First-principles data

DFT-r2SCAN predicts that S on C's site next to interstitial C in 4H-SiC in P63mc (4H polytype, charge +1, C1 symmetry, local vibrational mode: the highest of 2 found about its light atoms, mainly a stretch of C-C) has a ¹²C→¹³C isotope shift of the harmonic frequency for the defect's C atom of -33.8 cm^-1 and a ¹²C→¹³C isotope shift of the harmonic frequency for one C atom 1.42 Å from the defect's C of -17.5 cm^-1. DFT-r2SCAN predicts that a vacancy of Ge next to interstitial H in alpha-quartz GeO2 in P3121 (charge -1, C1 symmetry, local vibrational mode: the highest of 5, mainly a stretch of O-H) (remark: rough, as the stretch pulls hard on its neighbours) has a change in harmonic wavenumber upon deuteration at the defect's H site of -756.7 cm^-1, a H/D wavenumber ratio in the harmonic approximation on deuteration of the defect of 1.368 and a change in harmonic vibrational frequency on ¹⁸O labelling of one ¹⁶O lying 1.02 Å from the H of the defect of -10.1 cm^-1. DFT-r2SCAN predicts that Ga_Al–C_Al in alpha-Al2O3 (charge +2, C1 symmetry, local vibrational mode: the highest of 3) (remark: its lab check passed, but had no case like this; a nearby empty level may soften the modes too much) has a ¹²C→¹³C isotope shift of the harmonic frequency for the defect's C atom of -41.4 cm^-1 and a change in harmonic vibrational frequency on ¹⁸O labelling of one ¹⁶O lying 1.29 Å from the C of the defect of -11.8 cm^-1. DFT-r2SCAN predicts that Ge on Ga's site next to Mg on Ga's site in wurtzite GaN in P63mc (charge 0, C1 symmetry, local vibrational mode: the 3rd highest of 4, in a phonon gap) (remark: its lab check passed, but had no case like this) has a change in harmonic vibrational wavenumber when magnesium-26 replaces magnesium-24 in the defect center of -5.8 cm^-1. DFT-r2SCAN predicts that N_O–Al_Zr in ordered Hf0.5Zr0.5O2 in Pc (polar orthorhombic phase, Hf and Zr in alternate (001) planes, charge +3, at a 3-fold site of O, C1 symmetry, local vibrational mode: the 2nd highest of 2, an asymmetric O-N-O stretch) (remark: its lab check passed, but had no case like this) has a Δω_harm (¹⁴N → ¹⁵N at the defect N) of -18.4 cm^-1. DFT-r2SCAN gives N_Se–N_Se in 2H-WSe2 (2H polytype, at the measured lattice, charge 0, Cs symmetry, local vibrational mode: the 2nd highest of 8, shared by the defect's N and N) a Δω_harm (¹⁴N → ¹⁵N at both defect N sites) of -19.2 cm^-1. DFT-r2SCAN gives O_i–H_i in hexagonal La2O3 (charge +1, at a 6-fold site of O, C1 symmetry, local vibrational mode: the 3rd highest of 4, mainly a stretch of O-O) (remark: its lab check passed, but had no case like this) a Δω_harm (¹⁶O → ¹⁸O at the defect O) of -25.3 cm^-1 and a harmonic mode shift Δν upon ¹⁸O labeling of one ¹⁶O site 1.46 Å away from the defect O of -26.1 cm^-1. DFT-r2SCAN predicts that Si_In–Ga_In in c-In2O3 (charge +1, C1 symmetry, local vibrational mode: the 2nd highest of 4 found about its light atoms, mainly a stretch of O-Si) (remark: its lab check passed, but had no case like this) has a ²⁸Si→³⁰Si isotope shift of the harmonic frequency for the defect's Si atom of -7.6 cm^-1. DFT-r2SCAN predicts that Ga_Zr–C_O in monoclinic ZrO2 (charge +3, at a 3-fold site of O, C1 symmetry, local vibrational mode: the 3rd highest of 3, mainly a stretch of Ga-C) (remark: its lab check passed, but had no case like this; may lie within the host's longitudinal optical band) has a ¹²C→¹³C isotope shift of the harmonic frequency for the defect's C atom of -9.2 cm^-1.